DFT results

H interstitial in low-density amorphous InGaZnO4 (4.75 g/cm³), 168-atom sample no. 2
functional: HSE06 + transition-state theory with r²SCAN prefactors
remark: a learned potential made the glass; the activation energy is too high, to judge by measurements
log10 of the defect diffusion coefficient in cm²/s for charge state +1 at 100 °C: -23.4

O vacancy in amorphous In–Ga–Zn–O with a cation ratio In:Ga:Zn of 4:1:1, 174-atom sample no. 1
functional: HSE06 (relaxed in HSE06) + transition-state theory with r²SCAN prefactors
remark: a learned potential made the glass; not checked against measurements
log10 of the defect diffusion coefficient in cm²/s for charge state +2 at 100 °C: -20.3
log10 of the defect diffusion coefficient in cm²/s for charge state +2 at 200 °C: -16.1
log10 of the defect diffusion coefficient in cm²/s for charge state +2 at 300 °C: -13.3
log10 of the defect diffusion coefficient in cm²/s for charge state +2 at 400 °C: -11.4

interstitial H in amorphous In-Sn oxide (In:Sn = 5:1), 155-atom sample no. 4
functional: DD-PBE0 + transition-state theory with r²SCAN prefactors
remark: a learned potential made the glass; the activation energy is too high, to judge by measurements on In-Ga-Zn oxides
log10 of the defect diffusion coefficient in cm²/s for charge state +1 at 100 °C: -21.0
log10 of the defect diffusion coefficient in cm²/s for charge state +1 at 200 °C: -16.9
log10 of the defect diffusion coefficient in cm²/s for charge state +1 at 300 °C: -14.2
log10 of the defect diffusion coefficient in cm²/s for charge state +1 at 400 °C: -12.3

interstitial H in amorphous Ga-Zn oxide (Ga:Zn = 1:1), 162-atom sample no. 5
functional: HISS + transition-state theory with r²SCAN prefactors
remark: a learned potential made the glass; the activation energy is too high, to judge by measurements
log10 of the defect diffusion coefficient in cm²/s for charge state +1 at 100 °C: -15.4
log10 of the defect diffusion coefficient in cm²/s for charge state +1 at 200 °C: -12.6
log10 of the defect diffusion coefficient in cm²/s for charge state +1 at 300 °C: -10.9
log10 of the defect diffusion coefficient in cm²/s for charge state +1 at 400 °C: -9.6

amorphous indium gallium zinc oxide (In:Ga:Zn = 3:1:2 in atomic ratio) with interstitial hydrogen, 168-atom sample no. 3
functional: DD-PBE0 + transition-state theory with r²SCAN prefactors
remark: a learned potential made the glass; the activation energy is too high, to judge by measurements; corrected for the glass's own relaxation
log10 of the defect diffusion coefficient in cm²/s for charge state +1 at 100 °C: -18.4
log10 of the defect diffusion coefficient in cm²/s for charge state +1 at 200 °C: -14.7
log10 of the defect diffusion coefficient in cm²/s for charge state +1 at 300 °C: -12.3
log10 of the defect diffusion coefficient in cm²/s for charge state +1 at 400 °C: -10.7

a-In-Si-O (In:Si = 14:1) containing an H_i defect, 152-atom sample no. 1
functional: HSE06 + transition-state theory with r²SCAN prefactors
remark: a learned potential made the glass; the activation energy is too high, to judge by measurements on In-Ga-Zn oxides
log10 of the defect diffusion coefficient in cm²/s for charge state +1 at 100 °C: -18.4
log10 of the defect diffusion coefficient in cm²/s for charge state +1 at 200 °C: -14.8
log10 of the defect diffusion coefficient in cm²/s for charge state +1 at 300 °C: -12.5
log10 of the defect diffusion coefficient in cm²/s for charge state +1 at 400 °C: -10.9

interstitial H in amorphous Ga-Zn oxide (Ga:Zn = 2:1), 168-atom sample no. 7
functional: HSE06 + transition-state theory with r²SCAN prefactors
remark: a learned potential made the glass; the activation energy is too high, to judge by measurements
log10 of the defect diffusion coefficient in cm²/s for charge state +1 at 100 °C: -15.6
log10 of the defect diffusion coefficient in cm²/s for charge state +1 at 200 °C: -12.9
log10 of the defect diffusion coefficient in cm²/s for charge state +1 at 300 °C: -11.1
log10 of the defect diffusion coefficient in cm²/s for charge state +1 at 400 °C: -9.8

O vacancy in amorphous In–Ga–Zn–O with a cation ratio In:Ga:Zn of 1:1:4, 156-atom sample no. 4
functional: DD-PBE0 + transition-state theory with r²SCAN prefactors
remark: a learned potential made the glass; not checked against measurements; corrected for the glass's own relaxation
common logarithm of the defect's effective diffusion coefficient in cm² s⁻¹, 100 °C, E_F = E_C, trapping at charge 0 included: -30.4
common logarithm of the defect's effective diffusion coefficient in cm² s⁻¹, 200 °C, E_F = E_C, trapping at charge 0 included: -24.0
common logarithm of the defect's effective diffusion coefficient in cm² s⁻¹, 300 °C, E_F = E_C, trapping at charge 0 included: -19.9

a-In-Ga-O (In:Ga = 1:2) containing an H_i defect, 180-atom sample no. 2
functional: HISS + transition-state theory with r²SCAN prefactors
remark: a learned potential made the glass; the activation energy is too high, to judge by measurements
common logarithm of the defect's effective diffusion coefficient in cm² s⁻¹, 100 °C, E_F = E_C, trapping at charge -1 included: -17.7
common logarithm of the defect's effective diffusion coefficient in cm² s⁻¹, 200 °C, E_F = E_C, trapping at charge -1 included: -14.2
common logarithm of the defect's effective diffusion coefficient in cm² s⁻¹, 300 °C, E_F = E_C, trapping at charge -1 included: -12.0
common logarithm of the defect's effective diffusion coefficient in cm² s⁻¹, 400 °C, E_F = E_C, trapping at charge -1 included: -10.5

an O vacancy in amorphous In-Ga-Zn oxide (In:Ga:Zn = 3:2:1), mean over samples
functional: DD-PBE0 + transition-state theory with r²SCAN prefactors
remark: a learned potential made the glass; not checked against measurements
log10 of the defect diffusion coefficient in cm²/s for charge state +2 at 100 °C: -20.1

missing oxygen atom in amorphous In-Ga oxide with an In-to-Ga atomic ratio of 1:1, 180-atom sample no. 2
functional: HISS + transition-state theory with r²SCAN prefactors
remark: a learned potential made the glass; not checked against measurements; corrected for the glass's own relaxation
log10 of the defect diffusion coefficient in cm²/s for charge state +2 at 100 °C: -21.6
log10 of the defect diffusion coefficient in cm²/s for charge state +2 at 200 °C: -16.9
log10 of the defect diffusion coefficient in cm²/s for charge state +2 at 300 °C: -13.9
log10 of the defect diffusion coefficient in cm²/s for charge state +2 at 400 °C: -11.8

amorphous indium gallium zinc oxide (In:Ga:Zn = 10:1:1 in atomic ratio) with interstitial hydrogen, 177-atom sample no. 7
functional: HSE06 + transition-state theory with r²SCAN prefactors
remark: a learned potential made the glass; the activation energy is too high, to judge by measurements
log10 of the defect diffusion coefficient in cm²/s for charge state +1 at 100 °C: -16.9
log10 of the defect diffusion coefficient in cm²/s for charge state +1 at 200 °C: -13.5
log10 of the defect diffusion coefficient in cm²/s for charge state +1 at 300 °C: -11.3
log10 of the defect diffusion coefficient in cm²/s for charge state +1 at 400 °C: -9.7